Simulation summary

compound; system; theory; remark; C_Q(¹⁷O) [MHz]
amorphous InGaZnO4 (a-InGaZnO4); "O atom (bonded to 1 In, 1 Ga and 2 Zn; 3.01 Å from the defect) at an O vacancy holding one H (charge +1; as H on metal; the missing O was bonded to 1 In, 1 Ga and 1 Zn; nearest metals In at 1.9 Å, Ga at 2.3 Å, Zn at 2.4 Å, In at 2.8 Å and In at 3.4 Å)"; LAK on r²SCAN geometries; "such values missed their lab check; a learned potential made the glass"; -1.34